Calculated properties

- Sr2CrVO6 (Fm-3m, No. 225), double counting: following, kelvin: 600: PBEsol+DMFT at 600 K, paramagnetic paramagnetic DFT+DMFT gap 1.7 eV, maximum persistent local moment μ_loc (one Cartesian component, paramagnetic DMFT) 2.8 Bohr magnetons, largest single-axis instantaneous local moment from dynamical mean-field theory 3.01 Bohr magnetons
- VI2 (Pbcn, No. 60): r²SCAN+U+rVV10 crystal density 5.37 g cm⁻³, decomposition energy (negative if stable) 88 meV per atom [experiment: VI2 (P-3m1): density = 5 g/cm³ (273 K)]
- NaCoGeO4 (Imma, No. 74): r²SCAN net magnetic moment μ 0.0 μB per atom
- NaFe2O3 (Cm, No. 8): r²SCAN+U ΔEf -1.6 eV/atom